[DFT (r2SCAN)] YPaGe2O8 (space group I-4m2): ⟨q_Bader⟩(Y) = 2.32 e, ⟨q_Bader⟩(Pa) = 3.12 e, ⟨q_Bader⟩(Ge) = 2.47 e, ⟨q_Bader⟩(O) = -1.30 e
[DFT (r2SCAN)] Fe-Rh-Pt compound Fe2RhPt6 (space group C2/m): ⟨q_Bader⟩(Fe) = 0.97 e, ⟨q_Bader⟩(Rh) = 0.03 e, ⟨q_Bader⟩(Pt) = -0.33 e